Simulation summary

Within r2SCAN, MgTi2B6 (P6/mmm) is found to have an enthalpy of formation of -0.79 eV atom⁻¹.
Within r2SCAN, HgMo2Se4 (P-3m1) is found to have an enthalpy of formation of -0.63 eV atom⁻¹.
PbHfTi2O8 (C2/c) was studied in r2SCAN+rVV10, where its incompressibility equals 167 GPa.
Within HSE06, Na3MoO4(OH) (Pnma) is found to have a volume per atom of 14.1 Å3/atom.
Within r2SCAN, Pt3Ge2 (Pnma) is found to have an incompressibility of 186 GPa.
Within r2SCAN, Co4Ge3As (R3) is found to have an enthalpy of formation of 0.04 eV atom⁻¹.
Within r2SCAN+rVV10, the CoZr16Br31 (0001) surface (R3m) is found to have a surface energy σ of 0.15 J/m2.
Within r2SCAN, Hf5ZrN3 (C2/m) is found to have a calculated density of 12.22 g/cm3, a formation energy ΔE_cp relative to the most competing phases of 12 meV atom⁻¹, an E_coh of 7.12 eV atom⁻¹ and a DOS at the Fermi level of 0.41 per eV per atom.
Na10LiAl11O22 (Cm) was studied in r2SCAN, where its stabilisation energy of the self-trapped hole relative to the delocalised hole equals 1.02 eV and its self-trapped hole level depth equals 2.18 eV.
BaSn2O5 (Cmcm) was studied in HSE06, where its volume per atom equals 14.6 Å3/atom.
In2Sn4Te (P-3m1) was studied in r2SCAN, where its modulus of elasticity in shear equals 11 GPa and its Young's modulus (Y) equals 30 GPa.
Within r2SCAN, SrCa3Lu8O16 (Pmc2_1) is found to have a modulus of elasticity in shear of 75 GPa and a Young's modulus (Y) of 188 GPa.
Within a search for hops corrected in HSE06 (with a learned potential, which alone relaxed some or all structures), ZnNiPt3O8 (R-3m) (ion: Cu, by: interstitial, directions: 1) is found to have an E_m (Cu_i, lowest-barrier path, HSE06) of 0.71 eV.
Within G₀W₀@r2SCAN, Ga5O6N (P6_3mc) is found to have a calculated direct–fundamental quasiparticle gap difference (G₀W₀, electron–hole interaction neglected) of 0.00 eV.
Ta4RePt2 (I4/mmm) was studied in PBEsol, where its total magnetic moment per atom equals 0.00 μB per atom.
AuSeO3 (P-1) was studied in G0W0 with spin-orbit coupling, where its calculated bandgap equals 2.66 eV.
Within r2SCAN, Ni2Pt7 (I4/mmm) is found to have a volume per atom of 14.4 Å3/atom.
NaAgBeSiS4 (C222_1) was studied in r2SCAN, where its calculated density equals 3.05 g/cm3, its formation energy ΔE_cp relative to the most competing phases equals 68 meV atom⁻¹ and its E_coh equals 3.90 eV atom⁻¹.
Within r2SCAN+rVV10, Mg4CdS5 (P63/mmc) is found to have a modulus of elasticity in shear of 42 GPa and a Young's modulus (Y) of 107 GPa.
Within r2SCAN, the HfCoAs (112) surface (Pnma) (without spin polarization) is found to have a surface energy σ of 1.82 J/m2.
Within r2SCAN, AgCu6O8 (Pmn21) is found to have a calculated density of 5.81 g/cm3, a formation energy ΔE_cp relative to the most competing phases of 47 meV atom⁻¹, an E_coh of 3.87 eV atom⁻¹ and a DOS at the Fermi level of 0.20 per eV per atom.
Within DD-r2SCANH with spin-orbit coupling, CaMgTe2 (Fd-3m) is found to have a calculated bandgap of 2.72 eV.
Within r2SCAN, lead(II) oxide (PbO) (P4/nmm) is found to have an optical dielectric constant calculated with r2SCAN of 5.55.
PbLa3Sb4Se4S8 (P1) was studied in r2SCAN+rVV10, where its enthalpy of formation equals -1.11 eV atom⁻¹.